Calculated properties

compound, symmetry, system, theory, remark, result
hexagonal ordered Si0.5Ge0.5, #187, -0.5% (0001) biaxial strain, PBEsol on HSE06 bands + spin-orbit coupling, doubtful, "electron mobility at 300 K (mean over directions) 290.8 cm²/(V s); electron mobility at 300 K (in the strained plane, on average) 307.8 cm²/(V s); electron mobility at 300 K (normal to the strained plane) 256.8 cm²/(V s); hole mobility at 300 K (mean over directions) 5119 cm²/(V s); hole mobility at 300 K (in the strained plane, on average) 6586 cm²/(V s)"
orthorhombic Ga4AlAs2Bi3, #44, -, r²SCAN, without LO-TO splitting, top optical phonon 325 cm⁻¹
tetragonal ordered Sn0.25Ge0.75, #115, -, r²SCAN, -, volume 25.8 Å³ per atom
rhombohedral Mg-Ir-Cu compound Mg2IrCu3, #166, -, r²SCAN, -, lattice constant a 4.821 Å; lattice constant c 12.93 Å; density 8.259 g/cm³; mean distance to the nearest neighbour 2.575 Å